With DFT-PBEsol, we obtain for Pb2YNbO6 in Fm-3m a crystallographic density Dx of 7.955 g/cm^3, an average nearest-neighbor distance ⟨dNN⟩ of 2.190 Å, a unit cell dimension a of 8.330 Å and a mean bond length between the Y site and its 6 nearest neighbours of 2.191 Å.
With DFT-r2SCAN, we obtain for ZnVO3 in Cmcm a crystallographic density Dx of 3.901 g/cm^3, an average nearest-neighbor distance ⟨dNN⟩ of 1.822 Å, a unit cell dimension a of 5.271 Å, a unit-cell parameter b of 10.17 Å, a lattice parameter c of 5.219 Å and a mean bond length between the Zn site and its 5 nearest neighbours of 2.035 Å.
With DFT-PBEsol, we obtain for SnGeS2 in R-3m a crystallographic density Dx of 5.002 g/cm^3, an average nearest-neighbor distance ⟨dNN⟩ of 2.734 Å, a unit cell dimension a of 3.902 Å, a lattice parameter c of 19.29 Å and a mean bond length between the S site and its 6 nearest neighbours of 2.770 Å.
Calculations on Ga2Te3 in Cc with DFT (LDA) yield a crystallographic density Dx of 5.838 g/cm^3, an average nearest-neighbor distance ⟨dNN⟩ of 2.582 Å, a unit cell dimension a of 12.34 Å, a unit-cell parameter b of 7.110 Å, a lattice parameter c of 7.851 Å and a lattice parameter β (conventional cell) of 120.4 degrees. Experimentally, Ga2Te3 (sphalerite, F-43m) has a density of 5.75 g/cm³.
With DFT-r2SCAN, we obtain for As2Os2O7 in Fd-3m a crystallographic density Dx of 8.647 g/cm^3, an average nearest-neighbor distance ⟨dNN⟩ of 2.015 Å, a unit cell dimension a of 9.956 Å and a mean bond length between the As site and its 2 nearest neighbours of 2.155 Å.
With DFT-PBEsol, we obtain for Bi2Te3 in C2/c a crystallographic density Dx of 8.044 g/cm^3, an average nearest-neighbor distance ⟨dNN⟩ of 2.990 Å, a unit cell dimension a of 11.38 Å, a unit-cell parameter b of 7.886 Å, a lattice parameter c of 7.756 Å and a lattice parameter β (conventional cell) of 108.2 degrees. When Bi2Te3 (R-3m) is measured, the density is 7.73 g/cm³ (298 K).
With DFT-PBE, we obtain for InAl2 in Immm a crystallographic density Dx of 4.560 g/cm^3, an average nearest-neighbor distance ⟨dNN⟩ of 2.911 Å, a unit cell dimension a of 3.080 Å, a unit-cell parameter b of 3.973 Å, a lattice parameter c of 10.05 Å and a mean bond length between the In site and its 12 nearest neighbours of 3.126 Å.
With DFT-r2SCAN, we obtain for cubic perovskite BaGeO3 in Pm-3m (started as C2/m) a crystallographic density Dx of 7.110 g/cm^3, an average nearest-neighbor distance ⟨dNN⟩ of 2.122 Å, a unit cell dimension a of 3.920 Å and a minimum Ba–neighbor distance d_min of 2.772 Å. In experiments on BaGeO3 (hexagonal), the density is 4.73 g/cm³.
Calculations on MoTiSi2 in P-6m2 with DFT-PBE yield a crystallographic density Dx of 5.541 g/cm^3, an average nearest-neighbor distance ⟨dNN⟩ of 2.588 Å, a unit cell dimension a of 2.962 Å, a lattice parameter c of 7.887 Å and a mean bond length between the Mo site and its 6 nearest neighbours of 2.565 Å.
Calculations on BiTe in F-43m with PBE+D3(BJ) yield a crystallographic density Dx of 6.158 g/cm^3, an average nearest-neighbor distance ⟨dNN⟩ of 3.089 Å, a unit cell dimension a of 7.134 Å and a minimum Bi–neighbor distance d_min of 3.089 Å. In experiments on BiTe (tsumoite, P-3m1), the density is 8.16 g/cm³ (measured specific gravity).
Calculations on NdB6 in Pm-3m with DFT-PBE yield a crystallographic density Dx of 4.890 g/cm^3, an average nearest-neighbor distance ⟨dNN⟩ of 1.854 Å, a unit cell dimension a of 4.141 Å and a mean bond length between the Nd site and its 24 nearest neighbours of 3.043 Å. Experimentally, it has a density of 4.93 g/cm³ and a = 4.12 Å (CaB6 type (D2_1)).
With DFT-r2SCAN, we obtain for HfNb3N4 in C2/m a crystallographic density Dx of 9.813 g/cm^3, an average nearest-neighbor distance ⟨dNN⟩ of 2.208 Å, a unit cell dimension a of 10.42 Å, a unit-cell parameter b of 6.016 Å, a lattice parameter c of 7.605 Å and a lattice parameter β (conventional cell) of 133.2 degrees.
Calculations on La2Ti2O7 pyrochlore (+3% (001) biaxial strain) with DFT-r2SCAN yield a crystallographic density Dx of 5.497 g/cm^3, an average nearest-neighbor distance ⟨dNN⟩ of 2.084 Å, a shortest bond length from La to its first coordination sphere of 2.285 Å, a longest La bond length in the first coordination shell of 2.285 Å and a lattice strain perpendicular to the (001) planes of -2.520 %. In experiments on unstrained La2Ti2O7 (monoclinic layered perovskite, P21), the density is 5.78 g/cm³ (theoretical density from unit cell).
With DFT-PBEsol, we obtain for Hg2SSe in P3m1 a crystallographic density Dx of 7.803 g/cm^3 and an average nearest-neighbor distance ⟨dNN⟩ of 2.579 Å.
Calculations on Ca2TiRuO6 in Fm-3m with DFT-PBE yield a crystallographic density Dx of 4.573 g/cm^3, an average nearest-neighbor distance ⟨dNN⟩ of 2.102 Å, a unit cell dimension a of 7.787 Å and a mean bond length between the Ca site and its 12 nearest neighbours of 2.753 Å.
Calculations on Zn2PH in P-6m2 with DFT-r2SCAN yield a crystallographic density Dx of 4.221 g/cm^3, an average nearest-neighbor distance ⟨dNN⟩ of 2.302 Å, a unit cell dimension a of 3.987 Å, a lattice parameter c of 4.650 Å and a mean bond length between the H site and its 5 nearest neighbours of 2.311 Å.